DFT results

r2SCAN meta-GGA run on Ti3MoAl2 in Cmmm, -1.5% equibiaxial strain in (100) finished: density of states within about 0.4 eV of the Fermi level = 0.570 states/eV per atom, energy relative to the unstrained cell = 7.571 meV/atom, mean in-plane stress, positive in tension = -4.746 GPa
r2SCAN+rVV10 run on Sr2Y4Au4ZnAgIn6 in Imm2 finished: density of states within about 0.4 eV of the Fermi level = 0.376 states/eV per atom
r2SCAN+D3(BJ)-ATM run on BaSrPdAg3Ga4 in I212121 finished: density of states within about 0.4 eV of the Fermi level = 0.506 states/eV per atom
DFT-LDA run on Al3B5N5P3 in P3m1 finished: density of states within about 0.4 eV of the Fermi level = 0.290 states/eV per atom
GGA-PBEsol run on Ti8FeCo3In4 in P1, at 8 GPa finished: density of states within about 0.4 eV of the Fermi level = 0.890 states/eV per atom
BLYP run on BaHg2 in Imma (remark: doubtful: it relaxed to a cell whose proportions differ from the given one's by over 8%) finished: density of states within about 0.4 eV of the Fermi level = 0.591 states/eV per atom, shear modulus (Hill average) = 18.46 GPa, Young's modulus (Hill average) = 48.52 GPa, Poisson's ratio (Hill average) = 0.314, longitudinal speed of sound in a polycrystal = 2.744 km/s, transverse speed of sound in a polycrystal = 1.429 km/s
r2SCAN+rVV10 run on Nb3Mo2CrC2N4 in Cm finished: density of states within about 0.4 eV of the Fermi level = 0.356 states/eV per atom
LAK run on TlGaAl3O8 in Cm (remark: doubtful: the average over energy may be far from the value at the Fermi level itself, and can even change the other way) finished: density of states within about 0.4 eV of the Fermi level = 0.416 states/eV per atom
DFT-LDA run on Cu12In3Sn in P4/mmm finished: density of states within about 0.4 eV of the Fermi level = 0.295 states/eV per atom
HSE06 hybrid DFT run on Ba3Mg6Pt3Ag2Au in Fmm2, -3% equibiaxial strain in (010) (remark: doubtful: the average over energy may be far from the value at the Fermi level itself, and can even change the other way) finished: density of states within about 0.4 eV of the Fermi level = 0.375 states/eV per atom
LDA (VWN) run on Mg4NiRhPt2Sb4 in I222 finished: density of states within about 0.4 eV of the Fermi level = 0.510 states/eV per atom
DFT-LDA run on VSn3S3Se5 in Pm finished: density of states within about 0.4 eV of the Fermi level = 0.388 states/eV per atom, spin polarisation near the Fermi level = 16.68 %, largest spin moment on one atom = 0.338 μB
BEEF-vdW run on Mn2AuCuN in P4/mmm finished: density of states within about 0.4 eV of the Fermi level = 0.479 states/eV per atom, largest spin moment on one atom = 3.460 μB
HSE06 hybrid DFT run on MgMnPd2 in R-3m finished: density of states within about 0.4 eV of the Fermi level = 0.335 states/eV per atom, largest spin moment on one atom = 4.521 μB
r2SCAN meta-GGA run on YbRuS3 in Pnma (remark: doubtful: the cells may be in different spin or electronic states, so their differences needn't come from the stated change) finished: density of states within about 0.4 eV of the Fermi level = 2.307 states/eV per atom
vdW-DF3-opt2 run on ZrTaCoNi3 in Cm, Cm configuration, 42% heteroatomic pairs finished: density of states within about 0.4 eV of the Fermi level = 1.144 states/eV per atom
GGA-PBEsol run on Nb7Ni in R-3m, -1% axial strain in the [11-20] direction finished: density of states within about 0.4 eV of the Fermi level = 0.977 states/eV per atom, energy relative to the unstrained cell = 0.667 meV/atom, uniaxial stress, positive in tension = -1.432 GPa
GGA-PBEsol run on SrMgCoGa2 in P4/mmm, nonmagnetic calculation (remark: doubtful: the average over energy may be far from the value at the Fermi level itself, and can even change the other way) finished: density of states within about 0.4 eV of the Fermi level = 0.587 states/eV per atom
HSE06 hybrid DFT run on TiSn3S4Te4 in C2, +1.5% biaxial strain in the (100) plane finished: density of states within about 0.4 eV of the Fermi level = 0.236 states/eV per atom
r2SCAN meta-GGA run on Zr12Al5GaN6 in P-62m finished: density of states within about 0.4 eV of the Fermi level = 0.365 states/eV per atom
r2SCAN meta-GGA run on Zn2Ni12CuAg in Cmmm, -2.25% equibiaxial strain in (001) finished: density of states within about 0.4 eV of the Fermi level = 0.951 states/eV per atom, spin polarisation near the Fermi level = -62.67 %, largest spin moment on one atom = 0.658 μB
r2SCAN meta-GGA run on Sr6LiMgIn4 in C2/m, -0.5% axial strain in the [100] direction finished: density of states within about 0.4 eV of the Fermi level = 0.669 states/eV per atom
GGA-PBEsol run on SnSi5CGe5 in P3m1 finished: density of states within about 0.4 eV of the Fermi level = 0.125 states/eV per atom
LDA (VWN) run on PtTi in P4/mmm finished: density of states within about 0.4 eV of the Fermi level = 0.980 states/eV per atom
r2SCAN meta-GGA run on G-phase MnAl12, +1.5% axial strain in the [111] direction finished: density of states within about 0.4 eV of the Fermi level = 0.274 states/eV per atom, energy relative to the unstrained cell = 2.056 meV/atom, uniaxial stress, positive in tension = 2.768 GPa
DFT-LDA run on Sc2Pt8Bi in P4/mmm finished: density of states within about 0.4 eV of the Fermi level = 0.464 states/eV per atom
r2SCAN meta-GGA run on pyrite-type palladium diselenide, at a pressure of 4 GPa finished: density of states within about 0.4 eV of the Fermi level = 0.532 states/eV per atom
optB88-vdW+SOC run on TiW3S4Se4 in P3m1 finished: density of states within about 0.4 eV of the Fermi level = 0.155 states/eV per atom
r2SCAN meta-GGA run on MgPt2Si2 in Cmcm finished: density of states within about 0.4 eV of the Fermi level = 0.239 states/eV per atom
HSE03 run on Ag3Te6BrCl2 in P1, at a pressure of 3 GPa (remark: doubtful: the average over energy may be far from the value at the Fermi level itself, and can even change the other way) finished: density of states within about 0.4 eV of the Fermi level = 0.181 states/eV per atom
r2SCAN meta-GGA run on Sr2HfSbO6 in P21/c finished: density of states within about 0.4 eV of the Fermi level = 0.196 states/eV per atom
GGA-PBEsol run on NbWCo6 in P-3m1, at the lattice parameters of NbWIr6 finished: density of states within about 0.4 eV of the Fermi level = 1.295 states/eV per atom, spin polarisation near the Fermi level = -36.57 %, largest spin moment on one atom = 0.686 μB